Simulation summary

compound  symmetry  functional  remark  highest optical phonon frequency at Γ [1/cm]
Ca₃Mo₂Si₃O₁₂  Ia3̄d, cubic  r2SCAN+U  without LO-TO splitting  1000
Li3Gd(BO3)2  P21/c  r2SCAN meta-GGA  without LO-TO splitting  1379
SrMnN₂  P2₁/c, monoclinic  r2SCAN meta-GGA  without LO-TO splitting  687
Ba₄CaMn₂MoO₁₂  R3m, rhombohedral  r2SCAN+U  without LO-TO splitting  856